Simulation summary

compound & space group & system & theory & defect formation energy [eV] \\
\hline
tetragonal Mo5Si3 & I4/mcm & neutral Si vacancy, site 4a at 0 0 0.25, Si-rich & r2SCAN & 2.54 \\